DFT results

Within HSE06 hybrid DFT, ZnBeO2 in I-42d is found to have a HSE06 Fermi surface complexity factor for electrons of 1, a me* (HSE06, lightest direction) of 0.39 m₀, a HSE06 conduction-band effective mass in the heavy-mass direction of 0.42 m₀, a min[E_CB2(k) − E_CB1(k)] for k near the CBM (HSE06) of 2.76 eV, an assured electron complexity factor (HSE06) of 1 and an assured electron density-of-states effective mass (HSE06) of 0.39 m₀. Within HSE06 hybrid DFT, calcite-type ScBO3 is found to have a HSE06 Fermi surface complexity factor for electrons of 2.8, a me* (HSE06, lightest direction) of 1.47 m₀, a HSE06 conduction-band effective mass in the heavy-mass direction of 1.48 m₀, a min[E_CB2(k) − E_CB1(k)] for k near the CBM (HSE06) of 0.32 eV, an assured electron complexity factor (HSE06) of 2.8 and an assured electron density-of-states effective mass (HSE06) of 2.95 m₀.